DFT results

HSE06 + spin-orbit coupling gives the interface of InP with In0.1875Al0.6875Ga0.125As on InP(001) an electron barrier from InP into In0.1875Al0.6875Ga0.125As of 0.505 eV, a hole barrier from InP into In0.1875Al0.6875Ga0.125As of -0.186 eV, a calculated bandgap of InP of 1.384 eV and a calculated bandgap of In0.1875Al0.6875Ga0.125As of 1.703 eV.
HSE06 + spin-orbit coupling predicts that the interface of ZnS0.1875Se0.8125 with ZnS0.0625Se0.9375 on ZnS0.1875Se0.8125(110) has an electron barrier from ZnS0.1875Se0.8125 into ZnS0.0625Se0.9375 of 0.017 eV, a hole barrier from ZnS0.1875Se0.8125 into ZnS0.0625Se0.9375 of -0.104 eV, a calculated bandgap of ZnS0.1875Se0.8125 of 2.460 eV and a calculated bandgap of ZnS0.0625Se0.9375 of 2.373 eV.
HSE06 + spin-orbit coupling predicts that the interface of In0.875Al0.125P with In0.875Ga0.125As on InP(001) has an electron barrier from In0.875Al0.125P into In0.875Ga0.125As of -0.628 eV, a hole barrier from In0.875Al0.125P into In0.875Ga0.125As of -0.575 eV, a calculated bandgap of In0.875Al0.125P of 1.573 eV and a calculated bandgap of In0.875Ga0.125As of 0.369 eV.
a dielectric-dependent hybrid + spin-orbit coupling gives Ba0.5Sr0.5Zr0.25Ti0.75O3/LaAl0.5In0.5O3 on SrTiO3(001) (remark: this method failed a lab check: barrier for electrons) an electron barrier from Ba0.5Sr0.5Zr0.25Ti0.75O3 into LaAl0.5In0.5O3 of 2.498 eV.
HSE06 + spin-orbit coupling gives the interface of InP with GaP0.4375Sb0.5625 on In0.5625Al0.4375As(001) an electron barrier from InP into GaP0.4375Sb0.5625 of 0.378 eV, a hole barrier from InP into GaP0.4375Sb0.5625 of -0.768 eV, a calculated bandgap of InP of 1.355 eV and a calculated bandgap of GaP0.4375Sb0.5625 of 0.965 eV.
a dielectric-dependent hybrid + spin-orbit coupling gives KTa0.5Sb0.5O3/PbHf0.5Ti0.5O3 on SrTiO3(001) (remark: this method failed a lab check: barrier for electrons) an electron barrier from KTa0.5Sb0.5O3 into PbHf0.5Ti0.5O3 of -0.796 eV.
a dielectric-dependent hybrid + spin-orbit coupling gives the interface of Sr0.5Pb0.5Hf0.25Ti0.75O3 with LaScO3 on Sr0.5Pb0.5Hf0.25Ti0.75O3(001) (remark: this method failed a lab check: barrier for electrons) an electron barrier from Sr0.5Pb0.5Hf0.25Ti0.75O3 into LaScO3 of 2.690 eV.
HSE06 + spin-orbit coupling predicts that the interface of Hg0.375Cd0.625S0.125Te0.875 with Hg0.625Mg0.375Se0.3125Te0.6875 on CdTe(001) has an electron barrier from Hg0.375Cd0.625S0.125Te0.875 into Hg0.625Mg0.375Se0.3125Te0.6875 of -0.060 eV, a hole barrier from Hg0.375Cd0.625S0.125Te0.875 into Hg0.625Mg0.375Se0.3125Te0.6875 of 0.153 eV, a calculated bandgap of Hg0.375Cd0.625S0.125Te0.875 of 0.499 eV and a calculated bandgap of Hg0.625Mg0.375Se0.3125Te0.6875 of 0.591 eV.
HSE06 + spin-orbit coupling predicts that In0.4375Al0.5625As/In0.3125Ga0.6875P on In0.5Al0.5P(001) has an electron barrier from In0.4375Al0.5625As into In0.3125Ga0.6875P of 0.029 eV, a hole barrier from In0.4375Al0.5625As into In0.3125Ga0.6875P of 0.210 eV, a calculated bandgap of In0.4375Al0.5625As of 1.662 eV and a calculated bandgap of In0.3125Ga0.6875P of 1.901 eV.
HSE06 + spin-orbit coupling predicts that the interface of Al0.625Ga0.375N with Al0.125Ga0.875N on AlN(0001) has an electron barrier from Al0.625Ga0.375N into Al0.125Ga0.875N of -0.620 eV, a calculated bandgap of Al0.625Ga0.375N of 4.692 eV and a calculated bandgap of Al0.125Ga0.875N of 3.584 eV.
a dielectric-dependent hybrid + spin-orbit coupling gives the interface of β-Al0.75Ga1.25O3 with β-Al1.25In0.25Ga0.5O3 on β-Al0.75Ga1.25O3(−201) an electron barrier from β-Al0.75Ga1.25O3 into β-Al1.25In0.25Ga0.5O3 of 0.154 eV, a calculated bandgap of β-Al0.75Ga1.25O3 of 5.946 eV and a calculated bandgap of β-Al1.25In0.25Ga0.5O3 of 6.052 eV.
HSE06 + spin-orbit coupling predicts that the interface of AlAs with In0.375Al0.625As0.25P0.75 on GaAs(001) has an electron barrier from AlAs into In0.375Al0.625As0.25P0.75 of 0.020 eV, a hole barrier from AlAs into In0.375Al0.625As0.25P0.75 of 0.088 eV, a calculated bandgap of AlAs of 1.971 eV and a calculated bandgap of In0.375Al0.625As0.25P0.75 of 2.080 eV.